Computed values

Q: What does GFN1-xTB (tight binding) give for cubic trisilicon tetranitride?
A: The energy relative to the P63/m phase is 68.28 meV per atom.

Task: estimate the r2SCAN result for spinel germanium(IV) nitride (remark: doubtful: it includes the strain energy of another functional's geometry).
Answer: energy relative to the P63/m phase 78.01 meV per atom